When a surface Si atom (bonded to 4 N; 0.6 Å below the adsorbate-free surface's top heavy atom; one of 3 alike) beside intact adsorbed HNMe2 on clean β-Si3N4(10-10) surface (coverage 0.76 per nm²) is calculated with r2SCAN+rVV10 (remark: a bond of the surface opens), the distance from Si to its nearest bonded N neighbour is 1.68 angstrom and the length of the longest silicon–nitrogen bond is 2.08 angstrom.